Computed values

Crystal; System; Functional; Remark; Result
zinc blende GaN with Zn on 25% of the cation sites and Hf on 25% of the cation sites; stress-free, one quasi-random Ga24Zn12Hf12N48 cell; r²SCAN+rVV10; not checked against measurements; total energy relative to the wurtzite structure 30.0 meV per formula unit
low-density a-InGaZnO₄ model with ρ = 5.53 g·cm⁻³; "9 O atoms (those within 4 Å of the defect) at interstitial H (charge -1; as H on metal; nearest metals Zn at 1.7 Å, Zn at 1.7 Å, Ga at 3.3 Å, Zn at 3.5 Å and In at 3.7 Å)"; r²SCAN; "not checked against measurements; a learned potential made the glass; usually not the lowest form at this charge; without the cell's charged background, about 0.2 eV higher per unit of positive charge"; site-averaged initial-state O 1s CLBE shift relative to the same sites without the defect -0.19 eV
the gas-phase dissociation C2F5⁻ → CF3 + CF2⁻; parent molecule: pentafluoroethyl radical; ωB97M-V//ωB97X-D3(BJ); not checked against measurements; ΔE_diss(0 K) 4.16 eV
removal of one iodine atom from an isolated SiHI molecule to leave SiH; -; CCSD(T)//ωB97X-D3(BJ); not checked against measurements; bond cleavage energy at 0 K 2.94 eV